Simulation summary

Formula & Symmetry & System & Theory & Remark & Result \\
\hline
a-WO3 with 4.1 OH/nm² (W native oxide model) & - & reaction O-H* + HfI4 → O-HfI3* + HI, surface cell area 1.46 nm², p = 10 Pa & transition-state theory on rev-vdW-DF2//r2SCAN+rVV10 & this method missed its lab check on sticking probabilities; one patch of a glass that a learned potential made & log10(r_net / s⁻¹) per site at 150 °C, competing reactions neglected 3.9; log10(r_net / s⁻¹) per site at 250 °C, competing reactions neglected 3.2; log10(r_net / s⁻¹) per site at 350 °C, competing reactions neglected 2.5; log10(r_net / s⁻¹) per site at 450 °C, competing reactions neglected 2.0 \\
Pd2Sb & Cmc2_1 & r²SCAN geometry, a < c < b setting & HSE06 & - & average Fermi velocity 6.38 ×10⁵ m/s \\